DFT results

IrSrBaO$_4$ (#107) / SevenNet-0 (machine-learned potential) / lowest zone-center optical phonon frequency (negative if imaginary): 70.63 cm-1
GaPtMn$_2$ (#47), uniaxial [010] strain of -2% / MACE-MPA-0 (machine-learned potential) / strain energy: 1.222 meV/atom / uniaxial stress (tension positive): -1.167 GPa
CoPdOS (#160) / PBEsol / ⟨v$_F$⟩: 2.774 10⁵ m/s
AgMgN (P63/mmc) / PBEsol (remark: without LO-TO splitting) / highest Γ-point phonon frequency: 583 cm-1
Ga$_6$N$_5$P (#156) / r2SCAN / a-axis length: 3.285 Å / c lattice constant: 16.29 Å / ρ: 5.665 g/cm³ / average nearest-neighbour interatomic distance: 1.982 Å
Ga2AlP3 (I-4m2), -0.8% biaxial strain in the (001) plane / PET-MAD-S 1.6 (machine-learned potential) / mean atomic volume: 20.2 Å^3/atom
rhombohedral Sb (R-3m) / PBE+D3 (remark: doubtful: the k-mesh, or the interpolation on it, may be too coarse) / N(E) within ~0.2 eV of E$_F$: 0.064 states/eV per atom
AlPtCo$_2$ (#47) / PBE / net magnetization: 0.64 μB/atom